Calculated properties

formula & space group & method & density [g/cm³] & mean distance to the nearest neighbour [Å] & lattice constant a [Å] & lattice constant b [Å] & lattice constant c [Å] & β of the conventional cell [°] \\
\hline
MgCdHgSe3 & Cm & r²SCAN & 5.643 & 2.605 & 14.26 & 4.319 & 6.065 & 115.2 \\